Calculated properties

| Crystal | Symmetry | Theory | Remark | Result |
|---|---|---|---|---|
| Ni$_{4}$NaO$_{8}$ | C2/m, no. 12 | r²SCAN | - | E$_{hull}$ (compound itself excluded from the hull) 24 meV/atom; density of states at the Fermi energy 0.33 per eV per atom |
| Cu$_{3}$AsP | P$\bar{3}$m1, no. 164 | r2SCAN+rVV10 | - | E$_{hull}$ (compound itself excluded from the hull) 33 meV/atom; density of states at the Fermi energy 0.43 per eV per atom |
| Nb$_{3}$FeSe$_{8}$ | P$\bar{3}$m1, no. 164 | r2SCAN+rVV10 | - | E$_{hull}$ (compound itself excluded from the hull) 67 meV/atom; density of states at the Fermi energy 0.46 per eV per atom |
| Sr3Tm2Si5 | P21/m | r²SCAN | - | E$_{hull}$ (compound itself excluded from the hull) 67 meV/atom; density of states at the Fermi energy 0.45 per eV per atom |
| Ba2SrFeN3 | R-3 | r²SCAN | - | E$_{hull}$ (compound itself excluded from the hull) 14 meV/atom |
| BiY$_{2}$Se | P6$_{3}$/mmc, no. 194 | r²SCAN | with spin-orbit coupling | E$_{hull}$ (compound itself excluded from the hull) 32 meV/atom |
| NbTaAg$_{2}$Te$_{5}$ | P$\bar{1}$, no. 2 | r2SCAN+rVV10 | - | E$_{hull}$ (compound itself excluded from the hull) 39 meV/atom; cohesive energy 4.09 eV per atom; density of states at the Fermi energy 0.27 per eV per atom |
| AlSiNSeF2 | Pm | r2SCAN+rVV10 | - | E$_{hull}$ (compound itself excluded from the hull) 102 meV/atom; cohesive energy 5.20 eV per atom |
| Pt$_{2}$Co$_{7}$B | Cmcm, no. 63 | r²SCAN | with spin-orbit coupling | E$_{hull}$ (compound itself excluded from the hull) 102 meV/atom |
| TcCuN$_{2}$ | P$\bar{6}$m2, no. 187 | r²SCAN | - | E$_{hull}$ (compound itself excluded from the hull) -23 meV/atom |
| RuBiF$_{7}$ | P2$_{1}$/c, no. 14 | r2SCAN+rVV10 | - | E$_{hull}$ (compound itself excluded from the hull) -8 meV/atom |
| Al$_{2}$RhMn | P4/mmm, no. 123 | r²SCAN | - | E$_{hull}$ (compound itself excluded from the hull) 35 meV/atom; density of states at the Fermi energy 0.32 per eV per atom |